Calculated properties

9R-SZn in R3m; WC; calculated band gap 2.02 eV [expt.: SZn (zincblende, F-43m): band gap 3.66 eV (300 K)]
AlHfN4W2 in P3m1, at the lattice parameters of NbW2AlN4; HSE06; calculated band gap 0.00 eV
HfMo4 in R-3m; HSE06; calculated band gap 0.00 eV
HfSnTi in I4mm; OFR2; calculated band gap 0.00 eV